First-principles data

compound; symmetry; system; functional; remark; surface energy [J/m2]
YZn; Cmcm; (010) surface; r2SCAN; -; 0.93
TiCoZn₂; I4/mmm; (1 0 2) surface plane; r2SCAN; perhaps lowered by a distortion; 1.78
Ni₂Al₂Si; P3̄m1; (112̄0) surface plane, non-spin-polarized; r2SCAN; -; 1.58
RuSi₂; C2/m; (1 0 1̄) surface plane; r2SCAN; -; 1.74
Y₄Al₄O₁₁; P1; (1 1 2̄) surface plane; r2SCAN; -; 1.53
CoNiSi₂; R3; (011̄2) surface plane, non-spin-polarized; r2SCAN; -; 1.50
LaAlN2; P3121; (01-12) surface; r2SCAN+rVV10; -; 1.90
Ba₉Sn₁₁O₃₀; P1; (2 1̄ 0) surface plane; r2SCAN; may be polar; 1.14